First-principles data

compound & space group & theory & result \\
\hline
In1 Sn1 Zr6 & P-6m2, hexagonal & DFT-r2SCAN & absorption of a small sphere in water (400 to 700 nm) 15 μm²/μm³; absorption of a small sphere in water (700 to 1350 nm) 4.7 μm²/μm³ \\
RbPbBiBr6 & P-31c & r²SCAN+rVV10 & theoretical least direct gap 3.42 eV; theoretical band gap with spin-orbit coupling 2.51 eV \\